Computed values

At the r2SCAN meta-GGA level, AgAuTeS3 (P21/m) shows an interband ε2 (3 eV) of 12 and an interband ε2 (5 eV) of 6.2.

At the r2SCAN meta-GGA level, SrCu6Sn2 (P4/mmm) shows an interband ε2 (3 eV) of 7.4 and an interband ε2 (5 eV) of 6.0.

According to r2SCAN meta-GGA, Ba4Pt3 (I-43d) has an interband ε2 (3 eV) of 7.5 and an interband ε2 (5 eV) of 4.9.

According to r2SCAN meta-GGA, Sc2AuAl3 (Pmm2) has an interband ε2 (0.5 eV) of 47, an interband ε2 (0.75 eV) of 39, an interband ε2 (1 eV) of 31, an interband ε2 (1.25 eV) of 25, an interband ε2 (1.5 eV) of 25 and an interband ε2 (2 eV) of 16.

According to r2SCAN meta-GGA, Sc3NbPd12 (P4/mmm) has an interband ε2 (3 eV) of 23 and an interband ε2 (5 eV) of 7.4.

According to r2SCAN meta-GGA, Ti4CON2 (P2/m) has an interband ε2 (3 eV) of 5.6 and an interband ε2 (5 eV) of 7.3.

According to r2SCAN meta-GGA, Sc6C2PSe3 (C2/m) has an interband ε2 (3 eV) of 9.1 and an interband ε2 (5 eV) of 10.

According to r2SCAN meta-GGA, LaPt9In2 (R-3m) has an interband ε2 (3 eV) of 16 and an interband ε2 (5 eV) of 7.4.

At the r2SCAN meta-GGA level, MgRh5In4 (P4/mmm) shows an interband ε2 (0.5 eV) of 25, an interband ε2 (0.75 eV) of 24, an interband ε2 (1 eV) of 25, an interband ε2 (1.25 eV) of 24, an interband ε2 (1.5 eV) of 21 and an interband ε2 (2 eV) of 18.

At the r2SCAN meta-GGA level, Zn7Al5 (C2/m) shows an interband ε2 (0.5 eV) of 202, an interband ε2 (0.75 eV) of 133, an interband ε2 (1 eV) of 97, an interband ε2 (1.25 eV) of 71, an interband ε2 (1.5 eV) of 49 and an interband ε2 (2 eV) of 25.

According to r2SCAN meta-GGA, NiRh4CuAl2 (P4/mmm) has an interband ε2 (3 eV) of 15 and an interband ε2 (5 eV) of 5.5.

At the r2SCAN meta-GGA level, MgHf4N5 (I4/m) shows an interband ε2 (0.5 eV) of 2.2, an interband ε2 (0.75 eV) of 3.3, an interband ε2 (1 eV) of 9.4, an interband ε2 (1.25 eV) of 17, an interband ε2 (1.5 eV) of 23 and an interband ε2 (2 eV) of 4.7.

At the r2SCAN meta-GGA level, Hf2Rh3Ir3 (Pmmm) shows an interband ε2 (3 eV) of 26 and an interband ε2 (5 eV) of 14.

According to r2SCAN meta-GGA, SrAu2Zn (Pnma) has an interband ε2 (0.5 eV) of 70, an interband ε2 (0.75 eV) of 41, an interband ε2 (1 eV) of 26, an interband ε2 (1.25 eV) of 20, an interband ε2 (1.5 eV) of 17 and an interband ε2 (2 eV) of 14.

According to r2SCAN meta-GGA, CaYSc2Se4 (P2/m) has an interband ε2 (0.5 eV) of 38, an interband ε2 (0.75 eV) of 13, an interband ε2 (1 eV) of 5.1, an interband ε2 (1.25 eV) of 3.6, an interband ε2 (1.5 eV) of 2.8 and an interband ε2 (2 eV) of 2.0.

According to r2SCAN meta-GGA, Ba2HfIrO6 (Fm-3m) has an interband ε2 (0.5 eV) of 0.93, an interband ε2 (0.75 eV) of 0.21, an interband ε2 (1 eV) of 0.07, an interband ε2 (1.25 eV) of 0.02, an interband ε2 (1.5 eV) of 0.00 and an interband ε2 (2 eV) of 0.01.

According to r2SCAN meta-GGA, ThV2Si2C (P4/mmm) has an interband ε2 (3 eV) of 17 and an interband ε2 (5 eV) of 10.

According to r2SCAN meta-GGA, Sc5Cu2Te (I4/mcm) has an interband ε2 (0.5 eV) of 60, an interband ε2 (0.75 eV) of 53, an interband ε2 (1 eV) of 43, an interband ε2 (1.25 eV) of 24, an interband ε2 (1.5 eV) of 20 and an interband ε2 (2 eV) of 15.

At the r2SCAN meta-GGA level, Zr2Zn2Sn (Cmmm) shows an interband ε2 (0.5 eV) of 24, an interband ε2 (0.75 eV) of 32, an interband ε2 (1 eV) of 39, an interband ε2 (1.25 eV) of 32, an interband ε2 (1.5 eV) of 28 and an interband ε2 (2 eV) of 21.

According to r2SCAN meta-GGA, Ca3Pt4Sn4 (I-43m) has an interband ε2 (0.5 eV) of 43, an interband ε2 (0.75 eV) of 27, an interband ε2 (1 eV) of 14, an interband ε2 (1.25 eV) of 17, an interband ε2 (1.5 eV) of 29 and an interband ε2 (2 eV) of 19.

At the r2SCAN meta-GGA level, La3Pd4Ga4 (Immm) shows an interband ε2 (3 eV) of 12 and an interband ε2 (5 eV) of 6.9.

According to r2SCAN meta-GGA, Mg3ZrIn4 (I4/mmm) has an interband ε2 (3 eV) of 20 and an interband ε2 (5 eV) of 3.7.

At the r2SCAN+rVV10 level, BiScS2 (C2/c) shows an interband ε2 (3 eV) of 11 and an interband ε2 (5 eV) of 6.8.

At the r2SCAN meta-GGA level, Hf2NiAs (P21/m) shows an interband ε2 (0.5 eV) of 54, an interband ε2 (0.75 eV) of 50, an interband ε2 (1 eV) of 32, an interband ε2 (1.25 eV) of 20, an interband ε2 (1.5 eV) of 15 and an interband ε2 (2 eV) of 15.